Calculated properties

At the r²SCAN level, CoNiAl (P3m1) shows a net moment of 0.77 μB/atom. According to r²SCAN, β-Mn-type Mo3Al2C (-1.6% [111] uniaxial strain) has a volume of 13.3 Å³/atom. According to MVS, C28H18P6 (P-1) (remark: doubtful) has a mean electron mass of 0.59 m_e. At the PBEsol level, Mg3Cu2Pb2P4 (P-3m1) shows a density of states within about 0.4 eV of the Fermi level of 0.174 states/eV per atom. According to MACE-MPA-0 (machine-learned potential), Mg3Cu2In2 (R-3m) (remark: without LO-TO splitting) has a top optical phonon of 259 cm-1. According to r²SCAN, Ga3In4As4Sb3 (R3m) (-2% biaxial strain in the (0001) plane) has a volume of 27.8 Å³/atom. At the HISS level, Na2Al2As3 (P2_1/c) (+1.2% equibiaxial strain in (010)) shows a computed smallest direct gap of 2.180 eV. According to HSE06@PBE, an ultrathin sheet of AgSb2BiSe6 has a computed band gap of 1.19 eV. At the r2SCAN+D3(BJ) level, BiSb3As4Te4 (Cm) shows a density of 6.284 g/cm³, a mean distance to the nearest neighbour of 2.673 Å, a lattice constant a of 21.51 Å, a lattice constant b of 5.856 Å, a lattice constant c of 6.014 Å and a β of the conventional cell of 105.0 °. According to r²SCAN, Pt4Pd4Ga (I4/mmm) (at the lattice parameters of Pt4Ni4Ga) has an elastic constant C33 of 503.5 GPa, an elastic constant C44 of 147.1 GPa, a Poisson's ratio (Hill average) of 0.385, a longitudinal speed of sound in a polycrystal of 5.572 km/s, a transverse speed of sound in a polycrystal of 2.412 km/s and an elastic Debye temperature of 344.2 K. According to r²SCAN, antiperovskite Sc3InN (under an applied pressure of 1.5 GPa) has a density of states within about 0.2 eV of the Fermi level of 0.472 states/eV per atom. According to PBEsol, TiWAl10 (P312) (+0.5% equibiaxial strain in (0001)) has a lattice constant a of 4.927 Å, a lattice constant c of 8.934 Å, a density of 4.435 g/cm³, a mean distance to the nearest neighbour of 2.757 Å, a shortest distance from Ti to its first shell of neighbours of 2.789 Å and a longest distance from Ti to its first shell of neighbours of 2.844 Å. At the r²SCAN level, B4NP2Sb (P3m1) shows a density of states within about 0.2 eV of the Fermi level of 0.108 states/eV per atom. At the r²SCAN level, MnAl (Pm-3m) (+1.5% uniaxial strain along [111]) shows a net moment of 1.59 μB/atom. At the MACE-MPA-0 (machine-learned potential) level, Mn14VCo (P4/mmm) shows a shear modulus (Hill average) of 31.62 GPa, a Young's modulus (Hill average) of 86.94 GPa, an elastic constant C11 of 214.5 GPa, an elastic constant C12 of 24.77 GPa, an elastic constant C13 of 104.7 GPa and an elastic constant C33 of 145.9 GPa. According to r2SCAN+rVV10+SOC, VSn3S4Te4 (P3m1) has a net moment of 0.10 μB/atom.